First-principles data

With LAK on r²SCAN geometries, we obtain for an O atom (bonded to 1 In, 1 Ga and 2 Zn; 2.77 Å from the defect) at an O vacancy (charge +2; the missing O was bonded to 3 In and 1 Zn; nearest metals In at 2.2 Å, In at 2.3 Å, In at 2.6 Å, Zn at 2.7 Å and Ga at 3.1 Å) in a-InGaZnO4 (cooling rate 3 K/ps) (remark: such values missed their lab check; a learned potential made the glass) a quadrupole coupling C_Q of ¹⁷O of 2.16 MHz.